DFT results

formula & system & functional & remark & favoured charge state with the Fermi energy at the 4H-SiC VBM [e] & stable charge state for EF at the 4H-SiC conduction band minimum [e] \\
\hline
interstitial O near the interface of SiO2 on the polar faces of 4H-SiC & 0.3 Å into the 4H-SiC from interface 1, the Si face, (0001), of 4H-SiC against SiO2, bonded to 1 C + 1 Si at charge 0, bonded to 2 Si at charge -2 & TASK & one site in one model; shallow levels aren't counted; the defect moves or rebonds away from this site; its depth differs with its charge & 0.00 & -2 \\